Computed values

| Formula | Space group | System | Theory | Surface energy σ [J m⁻²] |
|---|---|---|---|---|
| Pd3CuZn5 | P-31m | (11-21) face | r²SCAN | 1.35 |
| Li2BeSnTe4 | Pc | (101) face | r2SCAN+rVV10 | 0.45 |
| Y5ZnSe4 | I4/m | (310) face | r²SCAN | 0.68 |
| Mg13Ag12Al4Ge16 | I-43m | (111) face | GGA-PBEsol | 0.56 |
| CsLiZn2Te3 | P4_2/mmc | (211) face | r2SCAN+rVV10 | 0.27 |
| potassium orthovanadate (K3VO4) | Pnma | (010) face | r2SCAN+rVV10 | 0.46 |
| Pb2SnGeS4 | R3m | (01-15) surface | r²SCAN | 0.17 |
| TaZn3 | Pm-3m | (311) face | r²SCAN | 2.25 |